harmonic transition-state theory on r2SCAN+rVV10//rev-vdW-DF2 gives the reaction TaCp2* → Ta(cyclo[CCHCHCHCH])(Cp)* + H* on N-terminated ε-TaN(10-11) (remark: the same calculation in rev-vdW-DF2 missed its lab check on barriers; the barrier may be too low, as DFT didn't follow the whole path; the barrier may be far too high, as the path may not begin at the reactant's lowest pose) a log₁₀ of the forward rate constant kf (s⁻¹) at 200 °C of 10.1, a log₁₀ of the forward rate constant kf (s⁻¹) at 300 °C of 10.8 and a log₁₀ of the forward rate constant kf (s⁻¹) at 400 °C of 11.3.
harmonic transition-state theory on rev-vdW-DF2 predicts that the reaction Ir(MeCp)(cod)* + O* → Ir(cod)* + cyclo[C(CH3)(O)CHCHCHCH]* on Ir(211) (cod: 1,5-cyclooctadiene) (remark: this method missed its lab check on barriers; an adsorbate's ring lies on the surface, and has nearly left its metal; the saddle is only one stage's, and another may be higher; a much lower path may exist; DFT didn't follow the whole path) has a log10 of the site-normalized forward rate constant in s⁻¹ at unit coverages, 200 °C of -18.0, a log10 of the site-normalized forward rate constant in s⁻¹ at unit coverages, 300 °C of -12.6 and a log10 of the site-normalized forward rate constant in s⁻¹ at unit coverages, 400 °C of -8.9.
harmonic transition-state theory on optB88-vdW//rev-vdW-DF2 gives RuCl2(CO)3(ads) → RuCl(CO)3(ads) + Cl(ads) on Al-terminated RuAl(100), C2H5-precovered at 3.7 nm⁻² (surface cell area 1.07 nm²) (remark: the same calculation in rev-vdW-DF2 missed its lab check on clean surfaces' barriers; the layer rearranges into a higher form than its reference, and a lower one may exist; may be too fast, as any rise to the separated fragments isn't counted) a log₁₀ of the forward rate constant kf (s⁻¹) at 200 °C of 6.6, a log₁₀ of the forward rate constant kf (s⁻¹) at 300 °C of 7.7, a log₁₀ of the forward rate constant kf (s⁻¹) at 400 °C of 8.4 and a log10(sr) at 300 °C, with sr the reactive sticking coefficient without blocking by the layer of 0.0.
harmonic transition-state theory on optB88-vdW//rev-vdW-DF2 predicts that the reaction HI* → H* + I* on Mo(110) precovered with 2.3 acac per nm² (1.75 nm² cell, acac: acetylacetonate) (remark: the same calculation in rev-vdW-DF2 missed its lab check on clean surfaces' barriers; the layer has a lower arrangement that the search missed; the saddle is mainly another motion than the bond's breaking) has a log₁₀ of the forward rate constant kf (s⁻¹) at 200 °C of 6.7, a log₁₀ of the forward rate constant kf (s⁻¹) at 300 °C of 7.8 and a log₁₀ of the forward rate constant kf (s⁻¹) at 400 °C of 8.5.
harmonic transition-state theory on optB88-vdW//rev-vdW-DF2 predicts that the reaction Ni(CH2CHCH2)2* → Ni(CH2CHCH2)* + CH2CHCH2* on Ni-terminated δ-Ni2Si(100) (axes b < a < c) precovered with 4.8 I per nm² (surface cell area 1.05 nm²) (remark: the same calculation in rev-vdW-DF2 missed its lab check on clean surfaces' barriers; close to its periodic image, so may depend on the cell's size; the layer rearranges into a higher form than its reference, and a lower one may exist; may be too fast, as any rise to the separated fragments isn't counted) has a log₁₀ of the forward rate constant kf (s⁻¹) at 200 °C of 6.5, a log₁₀ of the forward rate constant kf (s⁻¹) at 300 °C of 7.4 and a log₁₀ of the forward rate constant kf (s⁻¹) at 400 °C of 8.1.
harmonic transition-state theory on optB88-vdW//rev-vdW-DF2 predicts that the reaction Ru(dmpd)2* + O* → Ru(dmpd)* + CH3C(CH2)CHC(CH2)(CH3)O* on Ru(10-15) precovered with 5.9 O per nm² (1.69 nm² cell, dmpd: 2,4-dimethylpentadienyl) (remark: the same calculation in rev-vdW-DF2 missed its lab check on clean surfaces' barriers; the layer rearranges into a higher form than its reference, and a lower one may exist; the search may have missed a lower arrangement of the layer; DFT didn't follow the whole path; may be too fast, as any rise to the separated fragments isn't counted) has a log10 of the site-normalized forward rate constant in s⁻¹ at unit coverages, 200 °C of 0.3, a log10 of the site-normalized forward rate constant in s⁻¹ at unit coverages, 300 °C of 2.9 and a log10 of the site-normalized forward rate constant in s⁻¹ at unit coverages, 400 °C of 4.6.
harmonic transition-state theory on optB88-vdW//rev-vdW-DF2 predicts that the reaction of adsorbed Al(CH3)3Cl with adsorbed ZrCl3 to adsorbed Al(CH3)2Cl and adsorbed Zr(CH3)Cl3 on Al-terminated D0₂₃-ZrAl3(110) (remark: the same calculation in rev-vdW-DF2 missed its lab check on barriers; the path's real top is probably higher; only an estimate, as no saddle converged) has a log10 of the site-normalized forward rate constant in s⁻¹ at unit coverages, 200 °C of 11.0, a log10 of the site-normalized forward rate constant in s⁻¹ at unit coverages, 300 °C of 11.3, a log10 of the site-normalized forward rate constant in s⁻¹ at unit coverages, 400 °C of 11.4 and a log10 kb (s⁻¹ per site, unit coverages) at 300 °C of 4.0.
harmonic transition-state theory on RPBE//rev-vdW-DF2 gives the reaction Rh(EtCp)(cod)* + O* → Rh(cyclo[CH2CH2CHCHCH2CHCHCH])(EtCp)* + OH* on Rh(211) precovered with 7.9 O per nm² (1.78 nm² cell, cod: 1,5-cyclooctadiene) (remark: the layer rearranges into a higher form than its reference, and a lower one may exist; may be too fast, as any rise to the separated fragments isn't counted) a log10 of the site-normalized forward rate constant in s⁻¹ at unit coverages, 200 °C of -13.8, a log10 of the site-normalized forward rate constant in s⁻¹ at unit coverages, 300 °C of -9.3 and a log10 of the site-normalized forward rate constant in s⁻¹ at unit coverages, 400 °C of -6.1.
harmonic transition-state theory on RPBE//rev-vdW-DF2 gives the reaction Cu(hfac)(vtms)* + H* → Cu(vtms)* + Hhfac* on Al-terminated θ-CuAl2(001) precovered with 13.7 H per nm² (1.83 nm² cell, Hhfac: hexafluoroacetylacetone (enol), hfac: hexafluoroacetylacetonate, vtms: vinyltrimethylsilane, SiC5H12) (remark: the surface itself rearranges; the layer rearranges into a higher form than its reference, and a lower one may exist; it may split as it lands; may include a further rebuilding of the surface; may be too fast, as any rise to the separated fragments isn't counted) a log10 of the site-normalized forward rate constant in s⁻¹ at unit coverages, 200 °C of -6.2, a log10 of the site-normalized forward rate constant in s⁻¹ at unit coverages, 300 °C of -2.7 and a log10 of the site-normalized forward rate constant in s⁻¹ at unit coverages, 400 °C of -0.2.
harmonic transition-state theory on RPBE//rev-vdW-DF2 gives the reaction ScCp2Cl* → ScCpCl* + (Cp)* on Al/Sc-terminated Al3Sc(111) precovered with 6.9 CH3 per nm² (surface cell area 2.03 nm²) (remark: the barrier may be far too high, as the path may not begin at the reactant's lowest pose; DFT didn't follow the whole path; may be too fast, as any rise to the separated fragments isn't counted; the reactant is unbound in this method, so this means little) a log₁₀ of the forward rate constant kf (s⁻¹) at 200 °C of -17.4, a log₁₀ of the forward rate constant kf (s⁻¹) at 300 °C of -12.2 and a log₁₀ of the forward rate constant kf (s⁻¹) at 400 °C of -8.6.
harmonic transition-state theory on r2SCAN+rVV10//rev-vdW-DF2 predicts that splitting of Hf(HI)(NH)I3* into Hf(NH)I3* + HI* on the mixed hafnium/nitrogen-terminated HfN(100) surface (remark: the same calculation in rev-vdW-DF2 missed its lab check on barriers; freeing the products takes more than this barrier; a reactant or product has no intact minimum) has a log₁₀ of the forward rate constant kf (s⁻¹) at 200 °C of 10.0, a log₁₀ of the forward rate constant kf (s⁻¹) at 300 °C of 10.5 and a log₁₀ of the forward rate constant kf (s⁻¹) at 400 °C of 10.8.
harmonic transition-state theory on RPBE//rev-vdW-DF2 predicts that the surface reaction cyclo[CH2CH2CH2CH2CH2CH2](ads) → cyclo[CH2CH2CH2CH2CH2CH](ads) + H(ads) on Pt(111) (remark: the reactant is unbound in this method, so this means little) has a log₁₀ of the forward rate constant kf (s⁻¹) at 200 °C of 3.9, a log₁₀ of the forward rate constant kf (s⁻¹) at 300 °C of 5.5 and a log₁₀ of the forward rate constant kf (s⁻¹) at 400 °C of 6.6.